Computed values

crystal & space group & theory & result \\
\hline
Au2InAl3 & R-3m & DFT (r2SCAN) & density 8.43 g/cm³; energy above competing phases 24 meV/atom; cohesive energy 3.75 eV/atom; states at Fermi level 0.27 per eV per atom \\
Sm$_{2}$IrB$_{3}$ (30$\bar{3}$1) & P6/mmm, No. 191 & DFT (r2SCAN) & work function 2.73 eV \\
CaAl$_{2}$S$_{4}$ & Pnma, No. 62 & DFT (r2SCAN) & magnetic moment 0.00 μB/atom \\
K$_{2}$Ti$_{2}$O$_{5}$ & C2/m, No. 12 & DFT (r2SCAN) & magnetic moment 0.00 μB/atom \\